Simulation summary

## Hf2Zr2S5Se3 [P3m1], neutral Li interstitial, 36-atom cell
DFT-PBEsol results
remark: doubtful
theoretical largest spacing between adjacent energy levels near the Fermi level: 0.245 eV

## MgZnS2 [Pna2_1]
DFT-PBEsol results
theoretical largest spacing between adjacent energy levels near the Fermi level: 2.771 eV
theoretical energy separation between the highest filled and lowest empty states: 2.771 eV